r2SCAN+rVV10 run on Pd₄Sr₂GeAs₃ (P4̄m2) finished: DOS within ~0.4 eV of EF = 0.493 states/eV per atom